compound & symmetry & case & theory & remark & result \\
\hline
Mg$_3$PN & P4/mbm & electrons in the conduction band & r2SCAN + SOC & - & 600 K Seebeck coefficient when doped to 1e+18 carriers per cubic centimeter -529 uV/K; 600 K Seebeck coefficient when doped to 1e+19 carriers per cubic centimeter -333 uV/K; 600 K Seebeck coefficient when doped to 1e+20 carriers per cubic centimeter -159 uV/K; 600 K Seebeck coefficient when doped to 1e+21 carriers per cubic centimeter -62 uV/K \\
lithium hexafluoroplatinate(IV) & P4$_2$/mnm & absolute temperature 300 K & r2SCAN & - & κ$_L$ 3.2 W m-1 K-1; lattice thermal conductivity κ$_{pure}$ of isotopically pure material 3.2 W m-1 K-1; lattice thermal conductivity at a crystallite size of 100 nm 2.6 W m-1 K-1; phonon thermal diffusivity 1.0 mm²/s; constant-volume heat capacity 3.08 MJ/(m³ K); anharmonic linewidth/frequency (heat-capacity-weighted, %) 4.7 \\
famatinite Cu3SbS4 & I-42m & - & r2SCAN & - & root-mean-square displacement of Cu along one axis at 0 K 0.053 angstrom; root-mean-square displacement of Sb along one axis at 0 K 0.038 angstrom; root-mean-square displacement of S along one axis at 0 K 0.052 angstrom \\
silicon ditelluride & I-42d & electrons in the conduction band & r2SCAN + SOC & The undoped crystal's own electrons and holes change the coefficient by 10 μV/K or more up to 10¹⁸ per cm³ at 900 K, and the second set's often at heavier doping and lower temperature too. Those values hang on the gap, and on giving electrons and holes the same relaxation time. r2SCAN usually makes a gap too narrow. HSE06 gives these bands a gap of 1.35 eV & 900 K Seebeck coefficient when doped to 1e+18 carriers per cubic centimeter -594 uV/K; 900 K Seebeck coefficient when doped to 1e+19 carriers per cubic centimeter -416 uV/K; 900 K Seebeck coefficient when doped to 1e+20 carriers per cubic centimeter -226 uV/K; 900 K Seebeck coefficient when doped to 1e+21 carriers per cubic centimeter -80 uV/K \\